Simulation summary

Q: What does r2SCAN+rVV10 shifted to the HSE06 gap give for orthorhombic NaInSeS in I212121?
A: The refractive index at 589 nm (along a) is 2.34, the refractive index at 589 nm (along b) is 2.33 and the refractive index at 589 nm (along c) is 2.27.